[r²SCAN+rVV10 with HSE06 band edges] galena (PbS) (Fm-3m, no. 225), manganese-on-lead substitution, μi = μi(pure element) for every species (remark: not checked against measurements): ΔHf (EF = E_VBM + Eg/2) = -0.44 eV, q minimizing the formation energy E_f(q) at EF = Eg/2 above the VBM = 0.00 e
[rev-vdW-DF2 with HSE06 band edges] hawleyite (CdS), rhodium-on-cadmium substitution, μi = μi(pure element) for every species (remark: not checked against measurements): ΔHf (EF = E_VBM + Eg/2) = 2.53 eV, q minimizing the formation energy E_f(q) at EF = Eg/2 above the VBM = 0.00 e